Calculated properties

* Sr5Pd2Ag in Fmmm, neutral Sr vacancy (4-fold site), 32-atom cell: r2SCAN DOS within ~0.4 eV of E_F 0.588 states/eV per atom
* In3Sr9O2 in P-3m1, Ca_Sr center (12-fold site), 1 out of 18: r2SCAN DOS within ~0.4 eV of E_F 0.723 states/eV per atom
* AlCuMg14 in P-6m2, neutral V_Mg center (next to 2 Al and 10 Mg), 48-atom supercell: LDA DOS within ~0.4 eV of E_F 0.367 states/eV per atom
* PtRu6Ta5 in Immm: BEEF-vdW DOS within ~0.4 eV of E_F 0.630 states/eV per atom
* Al4Mo3Nb in I4mm: r2SCAN DOS within ~0.4 eV of E_F 0.608 states/eV per atom, G_H 82.15 GPa, isotropic Young's modulus in the Voigt–Reuss–Hill (VRH) scheme 211.8 GPa, mixing energy relative to MoAl and NbAl in the P4/nmm structure 11.32 meV per atom, ν_H 0.289, longitudinal wave speed c_L in a polycrystal 6.549 km s⁻¹
* BiAu2Mg in P4/mmm: PBEsol (remark: doubtful) DOS within ~0.4 eV of E_F 0.351 states/eV per atom
* TiCu6GeSe8 in I-4m2: LDA DOS within ~0.4 eV of E_F 0.534 states/eV per atom
* Si5C3 in P3m1: optB88-vdW DOS within ~0.4 eV of E_F 0.211 states/eV per atom
* AlGa3La3 in P-1, neutral V_Al center, 28-atom supercell: PBEsol DOS within ~0.4 eV of E_F 0.734 states/eV per atom
* Al3Au8La3 in P-1: WC DOS within ~0.4 eV of E_F 0.520 states/eV per atom
* In3Ti5 in Cmmm: PBEsol DOS within ~0.4 eV of E_F 1.218 states/eV per atom
* Ti8C5 in R-3m: MVS DOS within ~0.4 eV of E_F 0.446 states/eV per atom
* L12 Pt3Ti: LDA (remark: doubtful: the average over energy may be far from the value at the Fermi level itself, and can even change the other way) DOS within ~0.4 eV of E_F 0.786 states/eV per atom
* VLaOSe2 in C2/m, Co_V center (12-fold site), 1 out of 6: HSE06 DOS within ~0.4 eV of E_F 0.080 states/eV per atom, spin polarisation of the electronic states near the Fermi level 15.10 %, total magnetization of the cell 13.33 μB, largest single-site spin moment (m_max) 2.611 μB
* YAuBi2 in P4/mmm, neutral Y-on-Bi antisite, 32-atom cell: vdW-DF-cx DOS within ~0.4 eV of E_F 0.443 states/eV per atom
* In3Y10Te3 in P-62m: HSEsol DOS within ~0.4 eV of E_F 0.562 states/eV per atom
* MnCo2Sn in Fm-3m: MN15-L DOS within ~0.4 eV of E_F 0.684 states/eV per atom, spin polarisation of the electronic states near the Fermi level -42.76 %, largest single-site spin moment (m_max) 3.764 μB [observed: ordered moment 3.6 μB (L2_1, for Mn)]
* Co4ZrP2 in P42/mnm, neutral V_P center, 28-atom supercell: r2SCAN DOS within ~0.4 eV of E_F 0.815 states/eV per atom, spin polarisation of the electronic states near the Fermi level -31.52 %, total magnetization of the cell 17.78 μB, largest single-site spin moment (m_max) 1.453 μB
* V3Fe in Pm-3n, Al substituting for Fe, 1 in 8: HSE12s DOS within ~0.4 eV of E_F 0.532 states/eV per atom
* Ti2NbMo3N6 in R3: vdW-DF3-opt2 DOS within ~0.4 eV of E_F 0.354 states/eV per atom
* Cu4SrAs2 in P42/mnm, Zn_Cu center, 1 out of 16: PBEsol DOS within ~0.4 eV of E_F 0.262 states/eV per atom
* Ni5Cr in P-62m, Mn_Ni center (next to 3 Cr and 9 Ni), 1 out of 30: PBEsol (remark: doubtful) DOS within ~0.4 eV of E_F 1.487 states/eV per atom, spin polarisation of the electronic states near the Fermi level 7.01 %, total magnetization of the cell 3.076 μB, largest single-site spin moment (m_max) 2.175 μB
* B2 CoGa in Pm-3m, Fe substituting for Co, 1 in 16: PBEsol DOS within ~0.4 eV of E_F 0.570 states/eV per atom
* WTi in Pmmn, neutral V_W center (next to 8 Ti and 6 W), 32-atom supercell: HSE06 DOS within ~0.4 eV of E_F 0.925 states/eV per atom
* PbSn3Nb2 in Fdd2: r2SCAN DOS within ~0.4 eV of E_F 0.506 states/eV per atom, G_H 46.58 GPa, isotropic Young's modulus in the Voigt–Reuss–Hill (VRH) scheme 120.9 GPa, mixing energy relative to NbSn2 and NbPb2 in the Fddd structure 8.726 meV per atom, ν_H 0.298, longitudinal wave speed c_L in a polycrystal 4.236 km s⁻¹
* Mn3Nb2Ge in P63/mmc, Ta_Nb center, 1 out of 12: r2SCAN DOS within ~0.4 eV of E_F 0.836 states/eV per atom, spin polarisation of the electronic states near the Fermi level 1.85 %, total magnetization of the cell 27.23 μB, largest single-site spin moment (m_max) 2.244 μB
* Sc6BSe5 in C2/m, neutral Se_i center, 36-atom supercell: HSE06 DOS within ~0.4 eV of E_F 0.308 states/eV per atom
* hexagonal YSi2, Na_Si center, x_Na = 4.17%: PBEsol DOS within ~0.4 eV of E_F 0.466 states/eV per atom
* CaZrIr2 in P4/mmm, neutral Ca vacancy, 32-atom cell: LDA DOS within ~0.4 eV of E_F 0.408 states/eV per atom
* Al6CuNiPt2 in P3m1: r2SCAN DOS within ~0.4 eV of E_F 0.195 states/eV per atom
* ZnCa in P63/mmc: r2SCAN+rVV10 DOS within ~0.4 eV of E_F 0.680 states/eV per atom
* Mo4V3Ta in Pmmm, W_V center (site 1 of 2), 1 out of 12: r2SCAN DOS within ~0.4 eV of E_F 0.754 states/eV per atom